Crystal; Symmetry; System; Theory; Em(V_Na) [eV]
orthorhombic PtNa₂O₂; Immm, #71; ion: Na, by: vacancy, directions: 1; r2SCAN (on a learned potential's structures, which DFT didn't relax again where its forces were small, with any size correction from that potential's own relaxations); 0.35